Calculated properties

crystal; symmetry; functional; mean atomic volume [Å³ per atom]
Ba3ScSb2O9; P-3m1, No. 164; r2SCAN; 14.3
Ta3Pd7Au2 intermetallic; I4/mmm, No. 139; r2SCAN; 15.6
LaPd5InP2; P4/mmm; r2SCAN; 16.8
Y2Mn2Ni15; R-3m; r2SCAN; 12.6
AgPuH2Br8; P-1, No. 2; r²SCAN+rVV10; 28.0
Ta2Ru3Si2 (tantalum ruthenium silicide); R3m, No. 160; r2SCAN; 15.3
In2Ti2O7 (indium titanium oxide); C2/m, No. 12; r2SCAN; 13.7
Cs2RbHg2Br7 (cesium rubidium mercury bromide); I4/mmm, No. 139; r²SCAN+rVV10; 36.2